When AgCd8Zn3Te12 in P1 is calculated with r²SCAN, the computed energy gap is 0.00 eV.

When WRu2Zn in Fm-3m is calculated with r²SCAN, the computed energy gap is 0.00 eV.